According to MACE-MPA-0 (machine-learned potential), NaSeO4 (space group P-1) has a minimum optical phonon frequency ω_min at the Γ point (imaginary modes negative) of 76.96 1/cm.
According to DFT (r2SCAN), the barium strontium rhodium oxide Ba₃SrRh₂O₈ (space group P-3m1, no. 164) has a volume per atom of 17.2 Å3/atom.
At the DFT (PBEsol) level, the iron germanide Fe₃Ge (space group Fm-3m, no. 225) (ε_[111] = +1.5%, uniaxial) shows an orbital magnetic moment μ_L of the most magnetic species of 0.031 μ_B, a strain energy per atom of 2.639 meV per atom and a longitudinal stress in uniaxial tension (+) or compression (−) of 4.936 GPa.
According to mBJ, the potassium lanthanum oxide KLaO₂ (space group P6₃/mmc, no. 194) (in the KYO₂ lattice) (remark: doubtful) has a m_e* of 4.59 m₀.
At the MACE-MPA-0 (machine-learned potential) level, the cobalt nickel arsenide CoNiAs (space group F-43m, no. 216) shows a minimum optical phonon frequency ω_min at the Γ point (imaginary modes negative) of 197.3 1/cm.
At the DFT (PBEsol) level, Sc₆SnGeS₄ (space group C2/m, no. 12) (ε_[010] = -1%, uniaxial) shows a volume per atom of 18.6 Å3/atom.
According to DFT (r2SCAN), CuGaOSe (space group P3m1, no. 156) (under 7.5 GPa pressure) has a volume change of -7.890 %.
At the r²SCAN+SOC level, Hf₄Mo intermetallic (space group R-3m, no. 166) shows a DOS near E_F (about ±0.2 eV) of 0.799 states/eV per atom.
According to sX-LDA, the iron titanium silicide Fe₄TiSi₃ (space group P4/mmm, no. 123) (under biaxial strain of +2% in the (001) plane) has a calculated band gap of 0.24 eV.
According to DFT (PBEsol), In₂AlGa₂P₄As (space group Cm, no. 8) (ε_[100] = +2.4%, uniaxial) has a volume per atom of 22.9 Å3/atom.
According to DFT (PBEsol), Ag₇Ni₃ intermetallic (space group C2/m, no. 12) has a DOS near E_F (about ±0.2 eV) of 0.726 states/eV per atom, a spin polarisation in the vicinity of the Fermi level of -38.70 % and a highest spin moment of any atom of 0.414 μ_B.
At the hybrid DFT (HSE06) level, Cu₄LiAl intermetallic (space group C2/m, no. 12) shows a volume per atom of 12.5 Å3/atom.
At the DD-r²SCANH level, AsSeBr (space group P6₃mc, no. 186) shows a calculated smallest direct gap of 1.872 eV.
According to PET-MAD-S 1.6 (machine-learned potential), the potassium mercury fluoride KHg₂F₅ (space group Immm, no. 71) has a minimum optical phonon frequency ω_min at the Γ point (imaginary modes negative) of -41.57 1/cm.
At the DFT (PBEsol) level, Co₂CuIn₄ intermetallic (space group C2/m, no. 12) (remark: without LO-TO splitting) shows a highest phonon wavenumber at q = 0 (without LO–TO splitting) of 239 1/cm.
At the AM05 level, quadruple perovskite SrCu₃Sn₄O₁₂ (remark: doubtful: it includes the strain energy of another functional's geometry) shows a ΔE_f of -1.45 eV per atom.